Calculations on P on Si's site next to P on Si's site in α-quartz SiO2 [P3221] (net spin 0 μB at charge +2 and 1 μB at charge +1) with HSE06 (remark: one charge is never the lowest (negative U); the pair isn't bound at some charges) yield a configuration coordinate displacement ΔQ for the +2/+1 transition of 5.37 amu^½ Å and a largest single-atom relaxation between charge states +2 and +1 of 0.62 Å.
With DD-r2SCAN, we obtain for a Sc substitutional on Hf in HfO₂ [Pca2₁, No. 29] (spin magnetic moments of 1 and 0 μB in charge states 0 and -1, respectively) (remark: the same atoms are lower as another defect) a configuration coordinate displacement ΔQ for the 0/-1 transition of 3.10 amu^½ Å and a largest single-atom relaxation between charge states 0 and -1 of 0.17 Å.
With HISS, we obtain for a Sc–N defect pair (Sc_{Ga}–Nᵢ) in wurtzite GaN (spin magnetic moments of 2 and 1 μB in charge states +1 and 0, respectively) a configuration coordinate displacement ΔQ for the +1/0 transition of 2.89 amu^½ Å and a largest single-atom relaxation between charge states +1 and 0 of 0.29 Å.
Calculations on a N–vacancy defect pair (N_{C}–V_{C}) in 4H-SiC (hexagonal and quasi-cubic C sites, net spin 0 μB at charge +1 and 1 μB at charge 0, metastable configuration at charge +1) with DD-r2SCAN yield a configuration coordinate displacement ΔQ for the +1/0 transition of 1.64 amu^½ Å and a largest single-atom relaxation between charge states +1 and 0 of 0.22 Å.
Calculations on a Si–H defect pair (Si_{N}–Hᵢ) in beta-Si₃N₄ (N site, CN = 3 (Si), d_avg = 1.74 Å, M = 0 μB (q = 0), 1 μB (q = -1)) with r²SCAN (remark: one charge is never the lowest (negative U)) yield a configuration coordinate displacement ΔQ for the 0/-1 transition of 3.59 amu^½ Å and a largest single-atom relaxation between charge states 0 and -1 of 1.19 Å.
Calculations on Ga on Zr's site in monoclinic ZrO2 [P21/c] (net spin 3 μB at charge +2 and 2 μB at charge +1) with HISS (remark: the same atoms are lower as another defect) yield a configuration coordinate displacement ΔQ for the +2/+1 transition of 2.61 amu^½ Å and a largest single-atom relaxation between charge states +2 and +1 of 0.14 Å.
Calculations on Au on Mg's site in MgO [Fm-3m] (net spin 2 μB at charge +1 and 1 μB at charge 0) with r²SCAN (remark: the spin is unsure) yield a configuration coordinate displacement ΔQ for the +1/0 transition of 1.47 amu^½ Å and a largest single-atom relaxation between charge states +1 and 0 of 0.18 Å.
Calculations on a N–Ni defect pair (N_{Si}–Niᵢ) in Si-I (μ_tot(q = +1) = 0 μB, μ_tot(q = 0) = 1 μB, q = 0 in a metastable atomic configuration) with HSE06 yield a configuration coordinate displacement ΔQ for the +1/0 transition of 2.85 amu^½ Å and a largest single-atom relaxation between charge states +1 and 0 of 0.26 Å.
With r²SCAN, we obtain for a Mo substitutional on Al in α-Al₂O₃ (spin magnetic moments of 1 and 2 μB in charge states +2 and +1, respectively) a configuration coordinate displacement ΔQ for the +2/+1 transition of 1.12 amu^½ Å and a largest single-atom relaxation between charge states +2 and +1 of 0.12 Å.
Calculations on N at an interstitial site in ordered Hf₀.₅Zr₀.₅O₂ [Pc, No. 7] (spin magnetic moments of 0 and 1 μB in charge states +1 and 0, respectively) with HSE06 yield a configuration coordinate displacement ΔQ for the +1/0 transition of 4.91 amu^½ Å and a largest single-atom relaxation between charge states +1 and 0 of 0.65 Å.
With DD-r2SCAN, we obtain for a W–O defect pair (W_{In}–Oᵢ) in ZnGaInO₄ [P2/m, No. 10] (cation-ordered model, 6-fold O-coordinated In site, mean neighbour distance 2.19 Å, spin moment 0 μB at charge +3 and 1 μB at charge +2, higher-energy local minimum at charge +2) (remark: one charge is never the lowest (negative U)) a configuration coordinate displacement ΔQ for the +3/+2 transition of 3.81 amu^½ Å and a largest single-atom relaxation between charge states +3 and +2 of 0.30 Å.
With HISS, we obtain for a Nb substitutional on Ge in tetragonal GeO₂ (spin magnetic moments of 0 and 1 μB in charge states +1 and 0, respectively) a configuration coordinate displacement ΔQ for the +1/0 transition of 1.06 amu^½ Å and a largest single-atom relaxation between charge states +1 and 0 of 0.07 Å.